First-principles data

| Compound | Space group | System | Theory | Remark | Result |
|---|---|---|---|---|---|
| Hf2MnCo3 | R-3m | - | r2SCAN meta-GGA | - | cell parameter a 4.948 Å; lattice constant c 11.92 Å |
| As1 Cl1 Sr2 | R3̄m | (112̄0) slab, thickness t = 6.7 Å | HISS | doubtful: it includes the strain energy of another functional's geometry | E_surf 0.76 J/m2 |
| Ge1 V6 W1 | Amm2 | Ge_V× (site 3 of 4), 32-atom supercell, elemental reference states | r2SCAN meta-GGA | - | defect formation energy 0.38 eV |
| Pd1 Pt3 | P6₃/mmc | (0001) slab, thickness t = 7.0 Å | DFT (PBEsol) | - | E_vac − E_F 5.84 eV |
| Ge2 Hf3 | P4/mbm | In_Ge, 1 out of 12 | SOGGA | - | electronic density of states near the Fermi level (within about 0.4 eV) 0.660 states/eV per atom |
| HfNi7As2 | I4/mmm | neutral As vacancy, 50-atom cell, from the pure elements | DFT (PBEsol) | - | defect formation energy 2.54 eV |
| ordered TiS₁.₅Se₀.₅ | Pm | - | HSE06+D3(BJ) | doubtful | theoretical E_g 0.28 eV |
| La1 N1 Rh1 Si1 | P4/nmm | (100) slab, thickness t = 5.9 Å | r2SCAN meta-GGA | - | electronic density of states near the Fermi level (within about 0.2 eV) 0.595 states/eV per atom |